DFT results

* rhombohedral In₂Fe₃ (R-3m, no. 166): PBEsol electronic DOS in a window of about ±0.2 eV centered on the Fermi energy 0.973 states/eV per atom, spin polarisation of the electronic states near the Fermi level -51.02 %, largest local spin magnetic moment μ_spin 2.173 μ_B
* orthorhombic Ni₃Pt (Cmmm, no. 65): WC electronic DOS in a window of about ±0.2 eV centered on the Fermi energy 1.616 states/eV per atom, spin polarisation of the electronic states near the Fermi level -66.89 %, largest local spin magnetic moment μ_spin 0.761 μ_B